DFT results

Within DFT (r2SCAN), LiPd (space group Pm-3m) (using the MgPd cell parameters) is found to have a density of electronic states g(E) within roughly 0.2 eV on either side of the Fermi level of 0.268 states/eV per atom and a mean magnitude of the group velocity on the Fermi surface of 8.968 10⁵ m/s.
Within MS2, MoRu (space group P4/mmm) is found to have a density of electronic states g(E) within roughly 0.2 eV on either side of the Fermi level of 1.056 states/eV per atom and a mean magnitude of the group velocity on the Fermi surface of 5.956 10⁵ m/s.
Within AM05, CPbSiSn (space group P3m1) is found to have a density of electronic states g(E) within roughly 0.2 eV on either side of the Fermi level of 0.327 states/eV per atom.
Co3Ir (space group Cmmm) was studied in DFT (LDA), where its density of electronic states g(E) within roughly 0.2 eV on either side of the Fermi level equals 1.512 states/eV per atom, its mean magnitude of the group velocity on the Fermi surface equals 2.971 10⁵ m/s, its spin polarization near the Fermi level equals -14.05 % and its maximum atom-resolved spin moment equals 1.535 Bohr magnetons.